r²SCAN predicts that NH4PdCl3 [P-4m2, #115] has a net moment of 0.0 μB/atom.